| compound | space group | theory | formation enthalpy [eV/atom] |
|---|---|---|---|
| MgHg4O5 | I-4m2, tetragonal | r2SCAN+rVV10 | -0.77 |
| Sc5Ni4Ge6 | Immm, orthorhombic | r2SCAN+rVV10 | -0.81 |
| BaSr11V24O72 | Pm, monoclinic | r²SCAN | -2.82 |
| Ca3Ni6Ge2 | Im-3m, cubic | r²SCAN | -0.33 |